DFT results

Formula, Space group, System, Functional, Remark, Highest phonon wavenumber at q = 0 (without LO–TO splitting) [cm^-1]
Mg3ZnS4, Pm-3m, -2.25% biaxial strain in the (001) plane, GGA-PBE, without LO-TO splitting, 348